HSE06-D3(BJ)//r2SCAN+rVV10 predicts that the reaction O-H* + Ru(chd)(CO)3 → O-Ru(CO)3(chd·H)* (Ru(chd)(CO)3 = tricarbonyl(1,3-cyclohexadiene)ruthenium) at a full inhibitor layer of trimethoxy(propyl)silane (bound by Si(nPr)(OMe)3 + H* → SiC5H13O2* + CH4O; 2.8 per nm²), less one molecule per cell, on amorphous SiO₂ with 4.1 OH per 100 Å² of surface (1.45 nm² cell) (remark: not checked against measurements; one patch of a glass that a learned potential made; the slab has a lower form) has a transition-state energy (relative to the separated reactants) of 1.08 eV, an activation barrier (from the adsorbed state) of 1.85 eV, a shift of the transition-state energy by the inhibitor (inhibited less uninhibited surface, each at its best site) of 1.22 eV and a reaction energy (from the separated reactants to the adsorbed products) of 0.86 eV.
rev-vdW-DF2//r2SCAN+rVV10 gives the reaction O-H* + MoOF4 → O-MoOF3* + HF at a full inhibitor layer of (dimethylamino)trimethylsilane (bound by SiMe3(NMe2) + H* → SiC3H9* + C2H7N; 2.7 per nm²), less one molecule per cell, on amorphous Al₂O₃ with 7.2 OH per 100 Å² of surface (1.11 nm² cell) (remark: not checked against measurements; one patch of a glass that a learned potential made; the slab has a lower form) a transition-state energy (relative to the separated reactants) of -0.56 eV, an activation barrier (from the adsorbed state) of 0.66 eV, a shift of the transition-state energy by the inhibitor (inhibited less uninhibited surface, each at its best site) of 0.47 eV, a reaction energy (from the separated reactants to the adsorbed products) of -1.81 eV and a reaction energy (from the separated reactants to the separated products) of -0.85 eV.
rev-vdW-DF2//r2SCAN+rVV10 predicts that the reaction MoCl5 → MoCl4* + Cl* at a full inhibitor layer of butyltrihydroxysilane (bound by Si(nBu)(OH)3 → SiC4H11O3* + ½ H2; 5.4 per nm²) on bare (110) face of tungsten (1.48 nm² cell) (remark: not checked against measurements; from a constrained structure, not a true saddle; the inhibitors move aside, over an unknown barrier) has a transition-state energy (relative to the separated reactants) of 4.17 eV and a shift of the transition-state energy by the inhibitor (inhibited less uninhibited surface, each at its best site) of 10.31 eV.
rev-vdW-DF2//r2SCAN+rVV10 predicts that the reaction Hf(NEtMe)4 → HfC12H32N4(H)* (in which the surface's O-H bond parts, with what it took from the surface in brackets; Hf(NEtMe)4 = tetrakis(ethylmethylamido)hafnium) at a full inhibitor layer of (dimethylamino)trimethylsilane (bound by SiMe3(NMe2) + H* → SiC3H9* + C2H7N; 2.5 per nm²) on amorphous HfO₂ with 6.7 OH per 100 Å² of surface (1.19 nm² cell) (remark: not checked against measurements; an unconfirmed saddle; one patch of a glass that a learned potential made) has a transition-state energy (relative to the separated reactants) of -0.08 eV, an activation barrier (from the adsorbed state) of 0.73 eV and a shift of the transition-state energy by the inhibitor (inhibited less uninhibited surface, each at its best site) of 1.15 eV.
r2SCAN+rVV10 gives the reaction [CH2O3S]H* + RuO4 → [CH2O3S]ORuO2(OH)* at a full inhibitor layer of methanesulfonic acid (bound by MeSO3H + NH2* → CH3SO3* + NH3; 3.4 per nm²) on a-Si₃N₄ with an areal density of 4.3 per nm² for NH₂ and 4.3 per nm² for NH (1.16 nm² cell) (remark: not checked against measurements; an unconfirmed saddle; its edge-sharing tetrahedra may be unusually reactive; one patch of a glass that a learned potential made; the slab has a lower form) a transition-state energy (relative to the separated reactants) of 1.14 eV and an activation barrier (from the adsorbed state) of 1.78 eV.
r2SCAN+rVV10 gives the reaction Hf(NMe2)4 → C8H23HfN4* + H* (by C-H scission, on the surface's metal atoms; Hf(NMe2)4 = tetrakis(dimethylamido)hafnium) at a full inhibitor layer of bis(dimethylamino)dimethylsilane (bound by SiMe2(NMe2)2 → SiC4H12N* + C2H6N*; 1.1 per nm²), less one molecule per cell, on clean TiN(100) (1.78 nm² cell) (remark: not checked against measurements) a transition-state energy (relative to the separated reactants) of -0.64 eV, an activation barrier (from the adsorbed state) of 2.43 eV and a shift of the transition-state energy by the inhibitor (inhibited less uninhibited surface, each at its best site) of 1.43 eV.
optB88-vdW//r2SCAN+rVV10 gives the reaction HfCp2Cl2 → Hf(C5H5)2Cl* + Cl* (HfCp2Cl2 = dichlorobis(cyclopentadienyl)hafnium) at a full inhibitor layer of bis(dimethylamino)dimethylsilane (bound by SiMe2(NMe2)2 → SiC6H17N2* + ½ H2; 1.9 per nm²) on bare (0001) face of ruthenium (1.57 nm² cell) (remark: not checked against measurements; an unconfirmed saddle; its electronic state is in doubt; the inhibitors move aside, over an unknown barrier) a transition-state energy (relative to the separated reactants) of 0.58 eV, an activation barrier (from the adsorbed state) of 1.38 eV and a shift of the transition-state energy by the inhibitor (inhibited less uninhibited surface, each at its best site) of 2.11 eV.